Computed values

r2SCAN predicts that Mn substituting for Al at the coincidence interface of Al3Sc(111) with N-terminated wurtzite AlN(000-1) (one solute atom per 1.16 nm², matched at 4:13 surface cells, rotated by 13.9°, AlN strained by 3.2% and 3.2%) (remark: not checked against measurements; an idealized interface, with no sites tried inside the AlN; the conductor would break within itself first; the fracture surfaces are metastable) has a free-surface segregation energy from a substitutional site in bulk Al3Sc (negative if bound) (solute on the Al3Sc fracture surface) of -0.16 eV.